Simulation summary

* low-cristobalite SiO₂ (101) facet terminated by single silanols at 4.9/nm², C atom (in a molecule with no bond to the surface; bonded to 3 H and N; one of 4 alike) of intact adsorbed Hf(NEtMe)4, at a coverage of 0.61/nm²: HSE06 ΔSCF on r2SCAN+rVV10 geometries (remark: not checked against measurements; at best metastable, as a reacted form is lower) core-level C 1s binding-energy shift (relative to C bonded to 3 H and N in gaseous Hf(NEtMe)4, a mean over 4 such atoms) 0.02 eV